HISS run on BaIrNiCu [R3m] finished: calculated band gap = 0.0 eV
PBEsol+DMFT run on NbWV2S5Te3 [Pm] finished: calculated band gap = 0.0 eV